Calculated properties

At the r²SCAN+rVV10 level, antipolar orthorhombic (Pbca) ZrO2 doped with 12.5 cat.% Ti (clamped to the polar phase's (001) plane at -2% biaxial strain, in its own lowest orientation, one quasi-random Zr28Ti4O64 cell) (remark: not checked against measurements) shows a computed Eg (counting any defect levels) of 3.30 eV. At the HSE06 on r²SCAN+rVV10 geometries level, Pca2₁ ZrO2 with 6.25% Ce on the cation sites ((001) film at +2% biaxial strain, one quasi-random Zr30Ce2O64 cell, lowest unconstrained path found for polarization reversal in 32 formula units) shows a computed Eg (at the transition state) of 3.93 eV. At the HSE06 on r²SCAN+rVV10 geometries level, perovskite CaTiO3:Ga,Ta (1 Ga_Ti + 1 Ta_Ti per 8 f.u.) (lowest arrangement found, stress-free, space group P1) (remark: not checked against measurements) shows a computed Eg of 3.98 eV. According to r²SCAN+rVV10, perovskite-phase BaTiO3 with 2 indium substituted for titanium and 1 oxygen vacancy for every 8 formula units (lowest arrangement found, stress-free, space group P1) (remark: not checked against measurements) has a computed Eg of 2.89 eV. According to r2SCAN, barium and niobium co-doped tetragonal-phase HfO2 (P42/nmc), at 6.25% and 12.5% of cation sites, respectively (stress-free, one quasi-random Hf26Nb4Ba2O64 cell) (remark: not checked against measurements; the tetragonal cell is distorted, and is tetragonal only on average) has a computed Eg (counting any defect levels) of 3.43 eV. At the HSE06 on r²SCAN+rVV10 geometries level, Ce-doped zinc-blende Zn0.67Mg0.33O (4.17% of cation sites) with 4.17% compensating cation vacancies (stress-free, one quasi-random Zn28Mg16Ce2O48 cell) (remark: this method missed its lab check) shows a computed Eg (counting any defect levels) of 2.53 eV. At the r²SCAN+rVV10 level, antipolar orthorhombic (Pbca) HfO2 with Al on 3.12% of the cation sites and P on 3.12% of the cation sites (stress-free, one quasi-random Hf30AlPO64 cell) (remark: not checked against measurements) shows a computed Eg (counting any defect levels) of 4.61 eV. According to HSE06 on r²SCAN+rVV10 geometries, tetragonal (P42/nmc) ZrO2 with Ho on 12.5% of the cation sites and compensating vacancies on 3.12% of the O sites (stress-free, one quasi-random Zr28Ho4O62 cell) (remark: not checked against measurements; 4f levels left out) has a computed Eg (counting any defect levels) of 5.56 eV.